First-principles data

When MgBi2S4 (space group Fd-3m, #227) is calculated with r2SCAN+rVV10, the computed band-gap energy is 1.98 eV.